compound	symmetry	system	theory	density of states N(E) averaged over approximately E_F ± 0.2 eV [states/eV per atom]
PtSn₄(110)	No. 68	8.5 Å thick film	PBE	0.484